* CsCl-type KCl, lattice fixed to that of TlCl: GW (G0W0 from PBE) calculated band-gap energy 7.62 eV [expt.: unstrained KCl (Fm-3m): band gap 8.2 eV]
* hexagonal CrSbI [P-6m2, #187]: DFT (r2SCAN) calculated band-gap energy 0.00 eV
* hexagonal In3Ni [P63/mmc, #194]: DFT (r2SCAN) calculated band-gap energy 0.00 eV
* YNbO4 [Cmmm], at 3 GPa: HSE06@PBE calculated band-gap energy 4.32 eV [expt.: YNbO4 (C2/c) at ambient pressure: optical gap 4.4 eV (luminescence excitation spectrum)]
* trigonal Hf3LaSrLiO9 [P3m1, #156]: DFT-PBE calculated band-gap energy 3.57 eV
* c-BP, (001) plane strained biaxially by +3%: B3LYP calculated band-gap energy 2.08 eV [expt.: unstrained BP (zinc blende, F-43m): band gap 2.0 eV]
* Cs2MoCdF6 [Fm-3m]: PW91 calculated band-gap energy 0.00 eV
* CaPd5 [P6/mmm], +1.6% biaxial strain in the (0001) plane: DFT-PBE calculated band-gap energy 0.00 eV
* CdZnS2 [P3m1]: DFT-PBE calculated band-gap energy 1.42 eV
* orthorhombic ordered Ge0.125Si0.875 [Pmm2, #25], at 1 GPa: GFN1-xTB (tight binding) calculated band-gap energy 0.30 eV
* AuCu3Sn4 [P-3m1], +3.6% shear strain between [11-20] and [1-100]: PBEsol+D3(BJ) calculated band-gap energy 0.00 eV
* Pb2ZrTiO6 [Amm2]: PBE+U calculated band-gap energy 2.33 eV